Calculated properties

## substrate-free HfO2 film 6 cation layers thick, cut parallel to the (001) plane of the tetragonal P42/nmc crystal, orientation given for a 3.6 × 3.6 × 5.2 Å bulk cell, each surface carrying 4 adsorbed H2O per 25 Å²
PBEsol on r2SCAN+rVV10 geometries results
remark: not checked against measurements; the film left that phase as it relaxed, and what it became depends on the search
excess energy per surface area (mean of both faces, relative to the crystal and free H2O at 0 K): -1.379 J/m²
energy relative to the bulk monoclinic (P21/c) phase and free H2O at 0 K: -229.8 meV per cation

## Pca2_1 ZrO2 (001) slab in vacuum (6 cation layers), polar direction [001], 1×2 periodicity, OH⁻/H⁺ adsorbed on the positive/negative surface, 3 of each ion per 53 Å² cell
LDA on r2SCAN+rVV10 geometries results
remark: not checked against measurements; includes the effect of the field from its faces' net charge
excess energy per surface area (mean of both faces, relative to the crystal and free H2O at 0 K): 0.787 J/m²
energy relative to the bulk monoclinic (P21/c) phase and free H2O at 0 K: 258.7 meV per cation

## Pca2_1 Hf0.5Zr0.5O2 (111) slab in vacuum (5 cation layers), bare slab strained biaxially to -1.5%, with c as the polar axis and Hf planes alternating with Zr planes
r2SCAN on r2SCAN+rVV10 geometries results
remark: not checked against measurements; includes the effect of the field from its faces' net charge
excess energy per surface area (mean of both faces, relative to the equally strained crystal): 1.353 J/m²
energy relative to the bulk monoclinic (P21/c) phase without strain: 451.8 meV per cation